DFT results

Within GGA-PBEsol, Br_S in WSTe (#216) (site fraction 1/16) is found to have a density of states within about 0.4 eV of the Fermi level of 0.624 states/eV per atom.
Within optPBE-vdW, a neutral Pd vacancy in CaPd2Ag4 (I4/mmm) (28-atom cell) is found to have a density of states within about 0.4 eV of the Fermi level of 0.346 states/eV per atom.
Au_Ir (site 2 of 2) in TiCrIr₆ (#187) (site fraction 1/18) was studied in HSE, where its density of states within about 0.4 eV of the Fermi level equals 0.419 states/eV per atom.
As_Si (next to 3 Ni and 6 Ta) in TaNiSi (#189) (with 11.1% arsenic) was studied in r²SCAN, where its density of states within about 0.4 eV of the Fermi level equals 0.655 states/eV per atom.
Within GGA-PBEsol, HfTaAl₄ (#216) is found to have a density of states within about 0.4 eV of the Fermi level of 0.457 states/eV per atom.
As_Ge (9-fold site) in LaNi₆Ge₄ (#187) (site fraction 1/12) was studied in GGA-PBEsol, where its density of states within about 0.4 eV of the Fermi level equals 0.593 states/eV per atom.
Within SOGGA, Zn_As in luzonite Cu₃AsS₄ (site fraction 1/5) is found to have a density of states within about 0.4 eV of the Fermi level of 0.402 states/eV per atom.
Within HSEsol, Y2CdGe2 (P4/mbm) is found to have a density of states within about 0.4 eV of the Fermi level of 0.237 states/eV per atom.
La substituting for Sr in SrPt2Zn3 (P6/mmm) (1 in 6) was studied in HSE, where its density of states within about 0.4 eV of the Fermi level equals 0.326 states/eV per atom.
Within HSE, As_Sb⁰ in Zr₁₀CrSb₄As (#5) (32-atom host supercell) is found to have a density of states within about 0.4 eV of the Fermi level of 0.634 states/eV per atom.
Within r²SCAN, Ge_As (4-fold site) in La₂MnIr₄As₃ (#115) (site fraction 1/9) (remark: not the ground state) is found to have a density of states within about 0.4 eV of the Fermi level of 0.477 states/eV per atom, a spin polarisation near the Fermi level of -11.73 %, a net spin moment of the cell of 12.23 μB and a largest spin moment on one atom of 3.854 μB.
Auᵢ⁰ in YAu₂Al₃ (#191) (54-atom host supercell) was studied in HSE (remark: doubtful), where its density of states within about 0.4 eV of the Fermi level equals 0.224 states/eV per atom.
Na_Mo in Cr3Si-type trimolybdenum silicide (site fraction 1/24) was studied in HSE12s, where its density of states within about 0.4 eV of the Fermi level equals 0.387 states/eV per atom.
Within GGA-PBEsol, V_C⁰ in CeC₃O₆H₃ (#160) (26-atom host supercell) is found to have a density of states within about 0.4 eV of the Fermi level of 0.026 states/eV per atom, a net spin moment of the cell of 0.000 μB and a largest spin moment on one atom of 0.000 μB.
Within MVS, Mn₃FeAl₂B₄ (#8) is found to have a density of states within about 0.4 eV of the Fermi level of 0.608 states/eV per atom, a spin polarisation near the Fermi level of -16.93 % and a largest spin moment on one atom of 2.317 μB.
Ti₂VSi₃ (#38) was studied in HSE, where its density of states within about 0.4 eV of the Fermi level equals 0.397 states/eV per atom.
Within r²SCAN, Ga2AsSb (C2/m) is found to have a density of states within about 0.4 eV of the Fermi level of 0.423 states/eV per atom.
Al_Cu⁰ (6-fold site) in LuCuAl (#157) (27-atom host supercell) was studied in GGA-PBEsol, where its density of states within about 0.4 eV of the Fermi level equals 0.432 states/eV per atom.
Within rev-vdW-DF2, Ti₅Nb₅Mo₂ (#12) is found to have a density of states within about 0.4 eV of the Fermi level of 1.454 states/eV per atom.
Nb_Mg in spinel Mg₂VO₄ (site fraction 1/8) was studied in HSE, where its density of states within about 0.4 eV of the Fermi level equals 0.083 states/eV per atom, its spin polarisation near the Fermi level equals 100 %, its net spin moment of the cell equals 7 μB and its largest spin moment on one atom equals 1.562 μB.
Within HISS, Cd_Sn (6-fold site) in Nb₁₀Sn₇ (#162) (site fraction 1/14) is found to have a density of states within about 0.4 eV of the Fermi level of 0.407 states/eV per atom.
Within r²SCAN+rVV10, Si_Ni⁰ in La₂NiCuSi₄ (#38) (32-atom host supercell) is found to have a density of states within about 0.4 eV of the Fermi level of 0.281 states/eV per atom.
Within rVV10, In substituting for Mo (site 2 of 2) in TaMo3Se6Te2 (P-6m2) (11.1% In) is found to have a density of states within about 0.4 eV of the Fermi level of 0.468 states/eV per atom.
Within BEEF-vdW, La_Ba in BaIrCu (#12) (site fraction 1/12) is found to have a density of states within about 0.4 eV of the Fermi level of 0.501 states/eV per atom.